DFT results

- amorphous SiO2 surface with 4.1 OH groups per nm², band of the skeletal bend at Si bonded to C, two N and O (mixed with the skeletal bend at N bonded to two C and Si; 2 modes per cell) at the reacting site after the step O-H* + SiMe2(NMe2)2 → O-SiMe(NMe2)2* + CH4, in-plane cell area of 1.5 nm²: rev-vdW-DF2 (remark: not checked against measurements; one small patch, and a learned potential made the glass; the product may have lower forms) I_IR per cell (E ⊥ surface) 10 km/mol
- amorphous InGaZnO4 surface with 6.9 OH groups per nm², band of the bend of OH bonded to Ga and In (the highest in wavenumber of 4 such; one mode per cell) at the reacting site before the step O-H* + O-AlCl2* → (O)2AlCl* + HCl (earlier: AlCl3 monomer binds at O-H and loses Cl as HCl), in-plane cell area of 1.2 nm²: rev-vdW-DF2 (remark: not checked against measurements; one small patch, and a learned potential made the glass; other bonds also changed, which the equation doesn't show) I_IR per cell (E ⊥ surface) 3.5 km/mol